Computed values

| crystal | space group | case | functional | remark | result | lab value |
|---|---|---|---|---|---|---|
| aluminum monosulfide | - | two-dimensional crystal | LDA | - | ionization energy 5.39 eV | - |
| wurtzite gallium arsenide | P6$_3$mc | - | PBE+D4 | - | shear modulus (Hill average) 42.19 GPa; Young's modulus (Hill average) 105.3 GPa; elastic constant C11 132.1 GPa; elastic constant C12 45.82 GPa; elastic constant C13 28.61 GPa | GaAs (F-43m): shear modulus = 48.7 GPa, Young's modulus = 117 GPa |
| InGaSSe | R3m | - | r2SCAN+D3(BJ) | - | lattice constant a 3.797 Å; lattice constant c 48.57 Å; density 4.856 g/cm³; mean distance to the nearest neighbour 2.492 Å | - |
| rhombohedral InGaAsBi | R3m | - | PBEsol | without LO-TO splitting | highest zone-center phonon frequency 231 cm-1 | - |
| orthorhombic zirconium diphosphide | Pnma | uniaxial strain ε = +3% along [010] | PBEsol | - | density of states within about 0.4 eV of the Fermi level 0.182 states/eV per atom | - |
| B2 cesium auride | - | at 4 gigapascals | PBE | - | mean electron effective mass 0.20 m_e | - |
| NbBiTe4 | P-6m2 | - | PBE+D3(BJ) | - | density of states within about 0.2 eV of the Fermi level 0.862 states/eV per atom | - |
| tetragonal ThSbS | P4/nmm | - | AM05 | doubtful | density of states within about 0.2 eV of the Fermi level 0.436 states/eV per atom | - |